{"formula": "lithium aluminum telluride", "sg": "No. 164", "xc": "B1WC", "calculated energy gap [eV]": 1.3}
{"formula": "VPd2", "sg": "Immm", "case": "-2.4% uniaxial strain along [001], other dimensions held", "xc": "HSE06", "calculated energy gap [eV]": 0.0}
{"formula": "Cu2In", "sg": "R3m", "xc": "r²SCAN", "calculated energy gap [eV]": 0.0}
{"formula": "CaPd5Si", "sg": "No. 123", "xc": "r²SCAN", "calculated energy gap [eV]": 0.0}
{"formula": "Ga2SiGeTe2", "sg": "No. 8", "xc": "HSE06", "calculated energy gap [eV]": 1.0}
{"formula": "HgZnSe2", "sg": "No. 156", "xc": "r²SCAN", "remark": "doubtful: the gap is so narrow that the bands may be crossed or inverted", "calculated energy gap [eV]": 0.1}
{"formula": "BeHg2Zn2Se5", "sg": "No. 119", "xc": "HSEsol", "calculated energy gap [eV]": 1.3}
{"formula": "Sb3AlAs4", "sg": "No. 156", "xc": "AM05", "remark": "doubtful: so small a gap may close between the k-points", "calculated energy gap [eV]": 0.0}